Computed values

SiHCl<sub>3</sub> adsorbate on the clean (0001) surface of cobalt (coverage 1.19 per nm², intact) was studied in rev-vdW-DF2 (remark: the same calculation in r2SCAN+rVV10 missed its lab check; at best metastable, as a reacted form is lower in r2SCAN+rVV10), where its electronic adsorption energy ΔE<sub>ads</sub>, exothermic negative equals -0.41 eV.
A Ga atom (bonded to 5 O at 1.90 to 2.02 Å) in InGaZnO<sub>4</sub> (amorphous, quench rate = 3 K/ps) (defect-free, quenched sample 3) was studied in r2SCAN with semicore states (remark: such values missed their lab check; a learned potential made the glass), where its C_Q (e²qQ/h) of ⁷¹Ga equals -18.1 MHz.